Simulation summary

We ran RPBE on the (11-2) surface of Hf4CuSi4 (C2/m) and found that its adsorption energy of whole N2 in RPBE is -0.37 eV.
We ran r2SCAN+rVV10 on Sc$_5$Sb$_2$ (C2/c) and found that its bulk modulus is 69 GPa.
When a (001)-oriented La$_2$SbN surface (P2$_1$/m) (slab: large) is calculated with the study of adsorption in HSE06+D4 (starting from r2SCAN's structures), the adsorption energy of CO by HSE06+D4 is -0.36 eV.
When a (001)-oriented Nd$_4$SmN$_4$ surface (C2/m) is calculated with r2SCAN, the surface energy is 0.88 J/m².